wurtzite AlN [P63mc], Li on Al's site next to a vacancy of N, charge 0, spin 1/2, about Cs symmetry, nucleus: N with 4 Al at 1.84 to 1.93 Å, 3.14 Å from the atom with the most spin, mean of 2 alike; hybrid DFT (HSE06); principal ¹⁴N hyperfine value (smallest in size): 3.73 MHz; principal ¹⁴N hyperfine value (middle in size): 3.77 MHz; principal ¹⁴N hyperfine value (largest in size): 7.89 MHz; core-polarization part of the isotropic ¹⁴N hyperfine coupling: -1.20 MHz